Within rev-vdW-DF2, an ordered monolayer of the thiol C8H18S (R-SH → RS* + H*, R = octyl, H* on a surface anion) on clean alpha-Al$_{2}$O$_{3}$ (0001) (2.56 molecules per nm², 1 per cell) (remark: not checked against measurements) is found to have a per-molecule reaction energy ΔE$_{r}$ (from the uncoated surface and gaseous reactant, ΔE$_{r}$ < 0 favorable) of -2.09 eV and a reaction energy per unit area relative to the uncoated surface and gas-phase molecules (negative = favorable) of -5.3 eV/nm².